When HfGeSi₄N₈ in #6 (+2.4% (001) biaxial strain, out-of-plane dimension fixed) is calculated with GFN1-xTB (tight binding) (remark: doubtful), the electron effective mass m* is 3.29 mₑ. We ran PBEsol on YScGaN3 in Cm and found that its electron effective mass m* is 0.27 mₑ. We ran PBEsol on CsCaIBr₂ in #123 and found that its electron effective mass m* is 0.31 mₑ. When rhombohedral KO3I in R3m is calculated with PBE, the electron effective mass m* is 0.46 mₑ. We ran GLLB-SC on a 2D sheet of ordered In₀.₅Ga₀.₅S₀.₂₅Se₀.₇₅ and found that its electron effective mass m* is 0.25 mₑ. When GaB₂N₃ in #63 (using the AlB₂N₃ cell parameters) is calculated with TPSS, the electron effective mass m* is 0.49 mₑ. When Li₁₆Sb₂N₈O in #148 is calculated with PBE+D3, the electron effective mass m* is 0.44 mₑ. When MgZnO2 in P-4m2 (-2.4% biaxial strain in the (110) plane, other dimensions held) is calculated with r2SCAN, the electron effective mass m* is 0.30 mₑ. We ran GLLB-SC on sodium hexafluoroarsenate (NaAsF₆) in #225 (remark: doubtful: the pseudopotential, basis or grid may have caused an error) and found that its electron effective mass m* is 1.21 mₑ. We ran GLLB-SC on KSrCO₃F in #187 and found that its electron effective mass m* is 0.65 mₑ. We ran PBEsol on ordered CuGaS₀.₅Se₁.₅ in #5 and found that its electron effective mass m* is 0.05 mₑ. We ran PBE on SrCa2F6 in I4/mmm (+2% biaxial strain in the (001) plane, other dimensions held) and found that its electron effective mass m* is 0.55 mₑ. When ordered W₀.₅Mo₀.₅Se₂ in #187 is calculated with LDA, the electron effective mass m* is 0.47 mₑ. When TiO2 (anatase, I41/amd) at ambient pressure is measured, the electron mass is 1 m_e (approximate). We ran PBE on rutile TiO2 in P42/mnm (at 4.5 GPa) (remark: doubtful) and found that its electron effective mass m* is 0.87 mₑ. We ran LDA on lanthanum scandate (LaScO₃) in #156 and found that its electron effective mass m* is 1.01 mₑ. We ran optB88-vdW on ordered KCl₀.₅Br₀.₅ in #12 and found that its electron effective mass m* is 0.40 mₑ. We ran GLLB-SC on cubic CsPbBr3 in Pm-3m (+1.6% uniaxial strain along [111]) and found that its electron effective mass m* is 0.25 mₑ. We ran r2SCAN on w-boron nitride (+3% uniaxial deformation along [0001]) and found that its electron effective mass m* is 0.41 mₑ. We ran PBEsol on Ca₂SrP₂O₈ in #166 (+2.4% uniaxial deformation along [0001]) and found that its electron effective mass m* is 1.40 mₑ. We ran PW91 on HfZrS₃O in #71 (57% unlike-species pairs, Imm2 ordering) (remark: doubtful) and found that its electron effective mass m* is 0.32 mₑ. When Zr₃SiO₈ in #12 is calculated with mBJ, the electron effective mass m* is 0.84 mₑ. We ran rVV10 on the yttrium scandium aluminum nitride YScAl₂N₄ in #166 and found that its electron effective mass m* is 0.34 mₑ. We ran PBEsol+D3(BJ) on ordered CdSe₀.₈Te₀.₂ in #119 and found that its electron effective mass m* is 0.05 mₑ. We ran PBE+D3(BJ) on ordered GaTe₀.₂₅Se₀.₇₅ in #156 (-0.75% uniaxial deformation along [11̄00]) and found that its electron effective mass m* is 0.09 mₑ. We ran AM05 on ordered PbHf₀.₅Zr₀.₅O₃ in #123 (remark: doubtful) and found that its electron effective mass m* is 0.27 mₑ. We ran PBE+D3(BJ) on B1 potassium fluoride (+2% uniaxial deformation along [001]) and found that its electron effective mass m* is 0.55 mₑ. We ran WC on ordered Ba₀.₅Ca₀.₅ZrO₃ in #65 and found that its electron effective mass m* is 0.52 mₑ. We ran PBE+D3(BJ) on ordered In₀.₄Al₀.₆As in #5 (under biaxial strain of +1% in the (001) plane) and found that its electron effective mass m* is 0.05 mₑ. When Si₆GeC₅ in #157 (-1.5% uniaxial deformation along [112̄0]) is calculated with LAK, the electron effective mass m* is 0.33 mₑ. When Ag2CO3 in C2/c (on the lattice of K2CO3) is calculated with r2SCAN+D3(BJ), the electron effective mass m* is 0.59 mₑ. We ran r2SCAN+D3(BJ) on ordered Ga₀.₇₅Al₀.₂₅As₀.₅Sb₀.₅ in #25 and found that its electron effective mass m* is 0.14 mₑ. We ran PBE on Ge₂CO₆ in #21 and found that its electron effective mass m* is 0.49 mₑ.